Task: estimate the r²SCAN result for Sr2Rh4SbAs3 [No. 115].
Answer: orbital-resolved DOS at E_F for Sr 4d (eV⁻¹ per Sr atom) 0.34, orbital-resolved DOS at E_F for Rh 4d (eV⁻¹ per Rh atom) 0.63, orbital-resolved DOS at E_F for Sb 5s (eV⁻¹ per Sb atom) 0.075, orbital-resolved DOS at E_F for Sb 5p (eV⁻¹ per Sb atom) 0.37, orbital-resolved DOS at E_F for As 4s (eV⁻¹ per As atom) 0.052 and orbital-resolved DOS at E_F for As 4p (eV⁻¹ per As atom) 0.36

Task: estimate the r²SCAN result for La2Ag3Ga4Al [No. 115].
Answer: orbital-resolved DOS at E_F for La 5d (eV⁻¹ per La atom) 0.75, orbital-resolved DOS at E_F for La 4f (eV⁻¹ per La atom) 0.089, orbital-resolved DOS at E_F for Ag 4d (eV⁻¹ per Ag atom) 0.077, orbital-resolved DOS at E_F for Ga 4s (eV⁻¹ per Ga atom) 0.034, orbital-resolved DOS at E_F for Ga 4p (eV⁻¹ per Ga atom) 0.37 and orbital-resolved DOS at E_F for Al 3p (eV⁻¹ per Al atom) 0.15

Q: What does r²SCAN give for La3Au2Sn4 [No. 12]?
A: The interband part of Im ε(ω) at a photon energy of 0.5 eV is 31, the interband part of Im ε(ω) at a photon energy of 0.75 eV is 34, the interband part of Im ε(ω) at a photon energy of 1 eV is 28, the interband part of Im ε(ω) at a photon energy of 1.25 eV is 23, the interband part of Im ε(ω) at a photon energy of 1.5 eV is 20 and the interband part of Im ε(ω) at a photon energy of 2 eV is 15.

Task: estimate the r²SCAN result for Ag3InGa3 [P63/mmc].
Answer: number of electrons in occupied 4s states per Ga atom 1.3, centroid of the occupied Ga 4s PDOS (E_F = 0) -5.57 eV, number of electrons in occupied 4p states per Ga atom 2.0 and centroid of the occupied Ga 4p PDOS (E_F = 0) -3.65 eV

Q: What does r²SCAN give for Ba10Ag4Au [No. 166]?
A: The net spin moment is 0.1 μB/atom.

Task: estimate the r²SCAN result for Y3Si2 [No. 71].
Answer: mean atomic volume 24 Å³ per atom

Q: What does r²SCAN give for BaCuMgSe3 [No. 63]?
A: The reflectance dip wavelength is 650 nm and the minimum reflectance of the dip is 8 %.

Q: What does r²SCAN give for Y3Au4Sn4 [Immm]?
A: The density of states at the Fermi level is 0.19 per eV per atom.

Q: What does r2SCAN+rVV10 give for C16H14ClNO [No. 4]?
A: The number of electrons in occupied 2p states per C atom is 2.8, the carbon 2p band centre (filled states only, valence band top at zero) is -4.62 eV, the number of electrons in occupied 1s states per H atom is 0.7, the hydrogen 1s band centre (filled states only, valence band top at zero) is -5.43 eV, the number of electrons in occupied 2p states per O atom is 4.3 and the oxygen 2p band centre (filled states only, valence band top at zero) is -3.77 eV.

Q: What does HSE give for KTlMnF6 [No. 163]?
A: The max. abs. magnetic moment per Mn atom (within atomic spheres) is 4.29 μB.

Task: estimate the r²SCAN result for Na2SrZn2O4 [No. 12].
Answer: E(VB) − E(VB−1) 0.07 eV

Task: estimate the HSE result for Li2Al2CrSbO8 [No. 8].
Answer: calculated minimum direct band gap 4.52 eV and calculated band gap including spin-orbit coupling 4.31 eV

Q: What does r²SCAN give for La2Ni4AuGe3 [P-4m2]?
A: The width of the hyperbolic region is 0.00 eV and the avg. Im ε_inter for λ from 800 to 2500 nm is 30.

Task: estimate the r²SCAN result for Ti4VCo3 [Pmmm].
Answer: mean atomic volume 14 Å³ per atom

Task: estimate the r2SCAN+U+rVV10 result for Rb3MnBr7 [P4/mbm].
Answer: mean Bader charge on rubidium atoms 0.87 e, mean Bader charge on manganese atoms 1.44 e and mean Bader charge on bromine atoms -0.58 e

Q: What does r²SCAN give for In2TeO6 [No. 58]?
A: The second-order elastic constant C11 is 114 GPa, the second-order elastic constant C12 is 76.8 GPa, the second-order elastic constant C13 is 107 GPa, the second-order elastic constant C22 is 272 GPa, the second-order elastic constant C23 is 105 GPa and the second-order elastic constant C33 is 237 GPa.

Task: estimate the r²SCAN result for Ra2Cu2CmNbO8 [No. 123].
Answer: calculated E_g 0.2 eV

Task: estimate the r2SCAN+rVV10 result for Cs2NaTl3I6 [No. 12].
Answer: E_f -1.2 eV per atom

Task: estimate the r²SCAN result for Nb15Rh [No. 221].
Answer: E_f -0.1 eV per atom

Q: What does r²SCAN give for MoPt2Si3 [Pmc21]?
A: The second-order elastic constant C11 is 324 GPa, the second-order elastic constant C12 is 162 GPa, the second-order elastic constant C13 is 140 GPa, the second-order elastic constant C22 is 359 GPa, the second-order elastic constant C23 is 102 GPa and the second-order elastic constant C33 is 378 GPa.

Q: What does r²SCAN give for Ni14CuAl [No. 38]?
A: The average Bader volume of Ni is 11.1 Å³, the average Bader volume of Cu is 11.4 Å³ and the average Bader volume of Al is 4.9 Å³.

Q: What does r2SCAN+rVV10 give for C38H30CuN4O4 [No. 2]?
A: The magnetic moment on the copper atom is 0.62 μB.

Task: estimate the r2SCAN+rVV10 result for NaBaScBr6 [No. 163].
Answer: distance to the convex hull 55 meV per atom, atomization energy per atom 3.89 eV per atom and calculated density 3.75 g/cm³

Q: What does r2SCAN+SOC give for C14H14N8S4 [No. 14]?
A: The magnitude of the valence-band spin splitting is 0.00 meV, the α (VB spin splitting) is 0.00 eV Å, the CB spin splitting is 0.00 meV and the spin-splitting strength α in the conduction band is 0.00 eV Å.